Computed values

MACE-MPA-0 (machine-learned potential) predicts that HfRhCuAl in F-43m (remark: without LO-TO splitting) has a maximum zone-center phonon frequency (no LO-TO splitting) of 251 cm⁻¹.
HISS gives La2PtSe in R-3m an atomic volume of 28.7 Å^3/atom.
PET-OMAD-S (machine-learned potential) predicts that orthorhombic NbMo intermetallic in Cmmm, orthorhombic has a heat of formation of -0.06 eV/atom.
r2SCAN+SOC gives tetragonal AgAu₅In₂ intermetallic in I4/mmm, tetragonal a heat of formation of -0.12 eV/atom.